Calculated properties

formula & space group & system & method & remark & result & observed \\
\hline
tetragonal Ni2 Sb2 Y1(100) surface & P4/nmm, #129 & 6.5 Å thick layer & r²SCAN & - & computed band gap 0.00 eV & - \\
tetragonal Al4 Ta2 Zr1 & I4/mmm, #139 & - & PBEsol & - & elastic constant C33 273.6 GPa; elastic constant C44 93.37 GPa; Poisson's ratio (Hill average) 0.226; longitudinal speed of sound in a polycrystal 5.917 km/s; transverse speed of sound in a polycrystal 3.522 km/s; elastic Debye temperature 449.6 K & - \\
tetragonal scheelite BiVO4 & I41/a & - & PBEsol & - & bulk modulus 138 GPa & BiVO4 (C2/c): bulk modulus = 150 GPa \\
tetragonal Hf4 Mo3 Nb4 Ta1 & I4mm, #107 & - & PET-OMat-S (machine-learned potential) & - & bulk modulus 134 GPa & - \\
Ag2PbGeS4 & Ama2 & - & HSE06 & - & computed widest gap near the Fermi level 2.303 eV; computed gap between filled and empty levels 2.303 eV & band gap = 1.68 eV (orthorhombic) \\
monoclinic Co1 O6 Re1 Sr2 & P2$_{1}$/c, #14 & F dopant on an O site (site 1 of 3), 1 in every 24 substituted & PBEsol & not the ground state & computed gap between filled and empty levels 0.000 eV & - \\
Sc2TiZnN & P4/mmm & neutral N interstitial, 30-atom cell & r²SCAN & - & largest shift of a host atom 0.211 Å & - \\
PtNi2Cu3 & Cm & (010) surface, 7.8 Å film & PBEsol & - & work function 4.74 eV & - \\